Calculated properties

Q: What does HSEsol give for V2Mo2O11 (R-3m)?
A: The calculated bandgap energy is 1.7 eV.

Q: What does PBE give for Ti2MnOs (Fm-3m) (at 1.5 GPa)?
A: The calculated bandgap energy is 0.0 eV.